First-principles data

AlB2-type tungsten diboride; GGA-PBEsol; θ_D^el: 572.5 K
Pb3CdSe4 [R-3m]; r2SCAN+rVV10; θ_D^el: 194.0 K
BaMgZn2 [R3m]; GGA-PBEsol; θ_D^el: 208.6 K
ZnAl4As4Se [R3m]; r²SCAN; θ_D^el: 376.2 K
KIrS2 [P-3m1]; LDA; θ_D^el: 327.7 K
NaBi2TaO6 [R3], ordering with R3 symmetry, 50% of pairs unlike; MACE-MPA-0 (machine-learned potential); θ_D^el: 278.2 K
InCoS2 [R-3m]; r²SCAN; θ_D^el: 311.1 K
C2H10N2OTe3W [P21/c]; rVV10; θ_D^el: 186.6 K
Nb3Zr2W3 [Immm], lattice fixed to that of Nb3V2W3; r²SCAN; θ_D^el: 319.9 K
NbMoC2 [P-6m2]; GGA-PBEsol; θ_D^el: 683.5 K
Ag3Cd2BiO6 [C2/m]; r²SCAN; θ_D^el: 226.7 K
Zr2NbRh2 [Immm]; HISS; θ_D^el: 284.9 K
NbB [Pnma]; r²SCAN; θ_D^el: 767.5 K; vs observed: NbB (Cmcm): Debye temperature 566 K (0 K)
NiAg4 [Immm]; GGA-PBEsol; θ_D^el: 249.7 K
MnCo2In [Fm-3m], lattice fixed to that of MnCo2Al; r²SCAN; θ_D^el: 504.4 K
MoPd3 [R-3m]; r²SCAN; θ_D^el: 299.9 K
MgAgHg2Te4 [Ama2]; r²SCAN; θ_D^el: 126.9 K
Si24H56BiI9N4 [P-1]; r²SCAN; θ_D^el: 112.6 K
Mo3Ir4Co [Cmm2]; r²SCAN; θ_D^el: 398.4 K
Ba2Pd2Ag [C2/c], on the lattice of Sr2Pd2Ag; r²SCAN; θ_D^el: 185.1 K
MoPtGe [Pnma]; GGA-PBEsol; θ_D^el: 324.6 K
LuSb2O4Cl [P4/mmm]; GGA-PBEsol; θ_D^el: 350.5 K
NbAu [P4/mmm]; GGA-PBEsol; θ_D^el: 283.4 K
InGa3SbAs3 [P1]; GGA-PBEsol; θ_D^el: 279.0 K
Na2YBiTe4 [P2/m]; r²SCAN; θ_D^el: 194.2 K
AlMo5 [Cmmm]; r²SCAN; θ_D^el: 434.8 K
Sc3In5 [Cmmm]; GGA-PBEsol; θ_D^el: 286.1 K
GeHfO3 [R3m]; GGA-PBEsol; θ_D^el: 362.4 K
PuAs [Fm-3m]; GGA-PBEsol; θ_D^el: 243.9 K
Ga5P2AsSb2 [I-4m2]; GGA-PBEsol; θ_D^el: 320.2 K
Cu4Ag2Al9 [P-1]; EAM (force field); θ_D^el: 357.4 K
Ba2SrPbS4 [P2/m]; GGA-PBEsol; θ_D^el: 255.0 K